HSEsol predicts that triclinic LiMg15Ge16Sb31S in #1 has a net moment of 0.00 μB per atom.

r2SCAN predicts that cubic Zr2Co3Al in #212 has a net moment of 0.55 μB per atom.